Simulation summary

According to r2SCAN+rVV10, Ba2Cu2ZnSe4 in Fddd has a density of 5.37 g/cm³, an energy above competing phases of 325 meV/atom and a cohesive energy of 3.79 eV/atom.
At the r2SCAN+U level, Co4Fe5Ge3O16 in Pm shows a density of 5.56 g/cm³ and an energy above competing phases of 8 meV/atom.